The (010) surface of PtHfSi2 (Pmn21) (film thickness 11.4 Å) was studied in r²SCAN, where its surface energy equals 1.80 J/m^2. Within MACE-MPA-0 (machine-learned potential), the (101) surface of Al4AuPd (P4/mmm) (film thickness 6.9 Å) is found to have a surface energy of 0.93 J/m^2. Within DFT-LDA, the (001) surface of Y2MgF8 (C2/m) (film thickness 8.6 Å) (remark: doubtful: it includes the strain energy of another functional's geometry) is found to have a surface energy of 0.82 J/m^2. Within r²SCAN, the (001) surface of CuBiO3 (P21/c) (16.7 Å film) is found to have a surface energy of 0.37 J/m^2. Within HSE, the (11-20) surface of Ag3Co4Ir (P3m1) (film thickness 6.7 Å) (remark: doubtful: it includes the strain energy of another functional's geometry) is found to have a surface energy of 1.36 J/m^2. Within r²SCAN, the (10-10) surface of Zr3O (R-3c) (film thickness 4.8 Å) is found to have a surface energy of 1.89 J/m^2. Within r²SCAN, the (10-10) surface of Cu3La2Si (P63/mmc) (film thickness 9.5 Å) is found to have a surface energy of 0.98 J/m^2. The (101) surface of Ga3PdIr2 (P4/mmm) (film thickness 8.4 Å) was studied in HSE (remark: doubtful: it includes the strain energy of another functional's geometry), where its surface energy equals 1.85 J/m^2. The (100) surface of ScPt2Zn (I-4m2) (3.8 Å film) was studied in GGA-PBEsol, where its surface energy equals 1.55 J/m^2. Within r²SCAN, the (010) surface of Sn2AgNi3Sb (Cm) (film thickness 6.2 Å) is found to have a surface energy of 0.97 J/m^2. Within PET-MAD-S 1.6 (machine-learned potential), the (11-20) surface of NbTiZr2N4 (P-6m2) (film thickness 4.6 Å) is found to have a surface energy of 2.70 J/m^2. The (110) surface of ScYN2 (I41/amd) (film thickness 6.6 Å) was studied in AM05 (remark: doubtful: it includes the strain energy of another functional's geometry), where its surface energy equals 2.17 J/m^2. Within GGA-PBEsol, the (11-20) surface of AlCu6 (R-3m) (film thickness 5.2 Å) is found to have a surface energy of 1.70 J/m^2. Within r²SCAN, the (100) surface of Ga2Pd2La (P4/nmm) (film thickness 6.6 Å) is found to have a surface energy of 1.15 J/m^2. Within r²SCAN, the (10-10) surface of Cr4Mo3V2 (P-3m1) (film thickness 7.3 Å) is found to have a surface energy of 3.42 J/m^2. Within GGA-PBEsol, the (110) surface of Fe2HfGe (Fm-3m) (film thickness 16.7 Å) is found to have a surface energy of 2.32 J/m^2. The (001) surface of TaTi (P4/nmm) (film thickness 19.3 Å) was studied in GGA-PBEsol, where its surface energy equals 1.66 J/m^2. The (110) surface of Zn5AuPd4 (P4/mmm) (film thickness 6.1 Å) was studied in PET-OMat-S (machine-learned potential), where its surface energy equals 1.10 J/m^2. The (010) surface of Zn5Pd (Cmmm) (film thickness 17.3 Å) was studied in r²SCAN, where its surface energy equals 1.26 J/m^2. The (11-20) surface of Co2NiCu (R3m) (7.4 Å film) was studied in HSE (remark: doubtful: it includes the strain energy of another functional's geometry), where its surface energy equals 1.52 J/m^2. The (100) surface of ScY4S4 (I4/m) (film thickness 8.4 Å) was studied in GGA-PBEsol, where its surface energy equals 0.97 J/m^2. The (100) surface of W2Nb5Ta (I4/mmm) (film thickness 11.4 Å) was studied in r²SCAN, where its surface energy equals 2.54 J/m^2. Within r²SCAN, the (010) surface of HgAg2SiS3Se (Cm) (film thickness 11.8 Å) is found to have a surface energy of 0.33 J/m^2. Within PET-MAD-S 1.6 (machine-learned potential), the (110) surface of ScPdIn2 (C2/m) (11.2 Å film) is found to have a surface energy of 1.06 J/m^2. The (11-20) surface of SnAuBa (P-6m2) (film thickness 9.8 Å) was studied in r²SCAN, where its surface energy equals 0.70 J/m^2. The (10-11) surface of dititanium nitride (P-31m) (film thickness 6.5 Å) was studied in GGA-PBEsol, where its surface energy equals 2.51 J/m^2. The (10-10) surface of AuPt (P63/mmc) (film thickness 7.3 Å) was studied in HISS (remark: doubtful: it includes the strain energy of another functional's geometry), where its surface energy equals 1.25 J/m^2. The (010) surface of BiAgBaTe3 (P21/m) (film thickness 6.8 Å) was studied in r²SCAN, where its surface energy equals 0.47 J/m^2. The (0001) surface of CuNi3Co2 (P-3m1) (film thickness 18.2 Å) was studied in GGA-PBEsol, where its surface energy equals 2.10 J/m^2. Within r²SCAN, the (0001) surface of indium(I) selenide (P63/mmc) (film thickness 16.9 Å) is found to have a surface energy of 0.20 J/m^2. Within HSE, the (001) surface of Au8Pd3 (C2/m) (film thickness 9.9 Å) (remark: doubtful: it includes the strain energy of another functional's geometry) is found to have a surface energy of 1.35 J/m^2. The (010) surface of PbCd2SeTe2 (Cm) (11.3 Å film) was studied in r²SCAN, where its surface energy equals 0.23 J/m^2.